First-principles data

Calculations on an O atom (bonded to 1 In and 2 Ga at 1.85 to 2.07 Å) in amorphous In-Ga-Zn oxide (In:Ga:Zn = 3:2:1) (defect-free, quenched sample 5) with r2SCAN with semicore states (remark: such values missed their lab check; a learned potential made the glass) yield a C_Q(¹⁷O) of 5.27 MHz.
With LAK on r2SCAN geometries, we obtain for an O atom (bonded to 1 In and 2 Ga; 3.01 Å from the defect) at interstitial H (charge -1; as a hydroxyl; nearest metals Ga at 2.1 Å, Ga at 2.3 Å, In at 2.4 Å, Zn at 2.7 Å and Zn at 3.2 Å) in amorphous InGaZnO_x (In/Ga/Zn molar ratio 2/3/1) (remark: such values missed their lab check; a learned potential made the glass; the structure isn't a minimum in HSE06; metals trap two of the electrons, and in HSE06 such forms are almost never as stable as charge +1) a C_Q(¹⁷O) of 5.54 MHz.
With LAK on r2SCAN geometries, we obtain for an O atom (bonded to 1 In, 2 Ga and 1 Zn at 1.89 to 2.27 Å) in amorphous InGaZnO_x (In/Ga/Zn molar ratio 1/4/1) (quenched, defect-free, sample ID 5) (remark: such values missed their lab check; a learned potential made the glass) a C_Q(¹⁷O) of -1.71 MHz.
Calculations on an O atom (bonded to 3 In; 3.46 Å from the defect) at interstitial H (charge -1; as a hydroxyl; nearest metals Zn at 2.3 Å, Zn at 2.6 Å, In at 2.7 Å, In at 2.7 Å and In at 3.0 Å) in amorphous In-Zn oxide (In:Zn = 5:1) with LAK on r2SCAN geometries (remark: such values missed their lab check; a learned potential made the glass; it may ionize in a larger cell; metals trap two of the electrons, and in HSE06 such forms are almost never as stable as charge +1; includes a lasting rearrangement of the glass) yield a C_Q(¹⁷O) of 5.13 MHz.
With LAK on r2SCAN geometries, we obtain for an O atom (bonded to 4 Ga at 1.92 to 2.29 Å) in amorphous Ga₂O₃ (quenched, defect-free, sample ID 7) (remark: such values missed their lab check; a learned potential made the glass) a C_Q(¹⁷O) of 3.80 MHz.
Calculations on an O atom (bonded to 3 In and 1 Ga; 3.49 Å from the defect) at an O vacancy holding one H (charge -1; as H on metal; the missing O was bonded to 2 In and 2 Ga; nearest metals In at 1.6 Å, In at 2.0 Å, Ga at 2.2 Å, Ga at 3.0 Å and Ga at 3.3 Å) in amorphous In-Ga oxide (In:Ga = 2:1) with HSE06 on r2SCAN geometries (remark: such values missed their lab check; a learned potential made the glass; it may ionize in a larger cell; metals trap two of the electrons, and in HSE06 such forms are almost never as stable as charge +1; includes a lasting rearrangement of the glass) yield a C_Q(¹⁷O) of -2.53 MHz.
With HSE06 on r2SCAN geometries, we obtain for an O atom (bonded to 1 In and 2 Ga; to 2 Ga without the defect; 2.63 Å from the defect) at interstitial H (charge -1; as H on metal; nearest metals Ga at 1.5 Å, Ga at 1.9 Å, Ga at 2.8 Å, In at 3.0 Å and Ga at 3.1 Å) in a-InGaO (In:Ga = 1:2) (remark: such values missed their lab check; a learned potential made the glass; usually not the lowest form at this charge; the sign means little, as η is near 1) a C_Q(¹⁷O) of 5.51 MHz.
Calculations on an O atom (bonded to 1 Ga and 2 Zn at 1.90 to 2.01 Å) in amorphous InGaZnO_x (In/Ga/Zn molar ratio 1/3/6) (quenched, defect-free, sample ID 6) with LAK on r2SCAN geometries (remark: such values missed their lab check; a learned potential made the glass) yield a C_Q(¹⁷O) of 4.83 MHz.
With r2SCAN meta-GGA, we obtain for an O atom (bonded to 2 Ga and 1 Zn; 3.23 Å from the defect) at an O vacancy (charge 0; the missing O was bonded to 2 Ga and 1 Zn; nearest metals Zn at 1.5 Å, Ga at 1.6 Å, Ga at 2.5 Å, Zn at 3.0 Å and Ga at 3.3 Å) in amorphous Ga-Zn oxide (Ga:Zn = 1:1) (remark: such values missed their lab check; a learned potential made the glass) a C_Q(¹⁷O) of 5.90 MHz and an electric field gradient asymmetry parameter of 0.23.
Calculations on an O atom (of a hydroxyl; neighbours Ga at 2.10 Å (which has 5 O), Zn at 2.14 Å (5 O), In at 2.19 Å (6 O); H at 0.971 Å; 0.97 Å from the defect) at interstitial H (charge -1; as a hydroxyl; nearest metals Ga at 2.3 Å, Ga at 2.5 Å, Ga at 2.6 Å, Zn at 2.6 Å and In at 2.6 Å) in amorphous InGaZnO_x (In/Ga/Zn molar ratio 2/1/2) with LAK on r2SCAN geometries (remark: such values missed their lab check; a learned potential made the glass; metals trap two of the electrons, and in HSE06 such forms are almost never as stable as charge +1; includes a lasting rearrangement of the glass) yield a C_Q(¹⁷O) of -6.30 MHz and an electric field gradient asymmetry parameter of 0.45.
Calculations on an O atom (bonded to 1 Ga and 3 Zn; 3.04 Å from the defect) at an O vacancy with one H 2.1 Å away (charge -1; as H on metal; the missing O was bonded to 1 Ga and 2 Zn; the metals nearest to the vacant site are Ga at 1.4 Å, Zn at 1.7 Å, Zn at 1.7 Å, Zn at 2.9 Å and Ga at 3.2 Å) in a-GaZnO (Ga:Zn = 1:5) with LAK on r2SCAN geometries (remark: such values missed their lab check; a learned potential made the glass; metals trap two of the electrons, and in HSE06 such forms are almost never as stable as charge +1; the sign means little, as η is near 1) yield a C_Q(¹⁷O) of 1.29 MHz.
Calculations on an O atom (of a hydroxyl; neighbours In at 2.16 Å (which has 5 O), In at 2.36 Å (6 O); H at 0.976 Å; 0.98 Å from the defect) at interstitial H (charge +1; as a hydroxyl; nearest metals In at 2.6 Å, In at 2.6 Å, In at 3.0 Å, In at 3.4 Å and In at 3.4 Å) in a-InGaO (In:Ga = 1:1) with r2SCAN meta-GGA (remark: such values missed their lab check; a learned potential made the glass) yield a C_Q(¹⁷O) of -6.29 MHz and an electric field gradient asymmetry parameter of 0.62.